DFT results

We ran LAK with a full core hole on r2SCAN geometries on an O atom (neighbours Ga at 1.83 Å (which has 4 O), In at 2.08 Å (5 O), Zn at 2.18 Å (4 O), In at 2.36 Å (6 O)) in low-density amorphous structure of InGaZnO4 at 5.24 grams per cubic centimetre (no defects, quench #3, broadening = 1 eV, energy calibrated to expt. ZnO peak) (remark: not checked against measurements; a learned potential made the glass) and found that its O K-edge XANES peak height (absolute cross section, peak 1 of 3) is 0.84 Mb, its O K-edge XAS peak cross-section (peak 2 of 3) is 0.73 Mb and its absolute height of the 3rd of 3 oxygen K-edge absorption peaks is 0.77 Mb.